InO3H3 (space group R3c, no. 161) | r2SCAN | net magnetization: 0.00 μB per atom
ZnTe, doped with 10^17.4 cm⁻³ As, grown at 420 °C with anion share 0.2 | VASP (PBEsol with hybrid band edges) | log10 of the p-type carrier density in 1/cm³: 17.32 | log10 of the compensating charge concentration in cm⁻³: 13.8 | chemical potential excess over saturation: -0.102 eV
CsSbO3 (space group R-3, no. 148) | vdW-DF3-opt2 | net magnetization: 0.00 μB per atom
Al2In2ZnO7 (space group R3m, no. 160) | r2SCAN | net magnetization: 0.00 μB per atom
Al2O3: the α-Al2O3(0001) surface with 2 F, 2 O and 2 H added, structure 9fb915 | Our DFT code (PBEsol) | E_rel (start = 0): -5.15 eV
H|Ge1Si1|Cl at −2.9% strain with 16.5×10¹² holes per cm² | VASP (PBE, rigid bands) | bandgap Stark shift: 44 meV
ZrO2: monoclinic ZrO2 with 1 Cl, 1 Nb and 1 O added, and 1 Zr removed, structure e8fcc4 | Our DFT code (PBEsol) | E_rel (start = 0): -0.38 eV
V2ZnBaNa2O8 (space group P-3m1, no. 164) | r2SCAN | ε_elec from r2SCAN: 3.52
Ir2Th3Ba (space group P6/mmm, no. 191) | r2SCAN+rVV10 | density ρ: 10.79 g/cc | atomization energy per atom: 6.72 eV atom⁻¹ | electronic DOS g(EF): 0.862 per eV per atom
BiLa3O4I4 (space group P4mm, no. 99) | r2SCAN | density ρ: 6.10 g/cc | decomposition energy ΔEd (compound minus competing phases): 6 meV/atom | atomization energy per atom: 5.09 eV atom⁻¹
Pd3Au/Pd(111) under −1% strain at 50 °C | RPBE energies in a Boltzmann average over cells with 0 to 3 CO | CO coverage θ: 0.50 ML
CHCl(CN)2 structure | VASP (PBE-MBD) | lattice binding energy: 66.3 kJ mol⁻¹ | molar vol.: 70.4 cm³/mol